BaPtZn2Ge in I4mm was studied in PBEsol, where its incompressibility equals 76 GPa.

monoclinic nickel diphosphide in C2/c, #15 (under biaxial strain of +1.5% in the (010) plane) was studied in PBEsol, where its energy relative to the unstrained structure equals 5.129 meV/atom and its average in-plane stress (tensile positive) equals 3.869 GPa.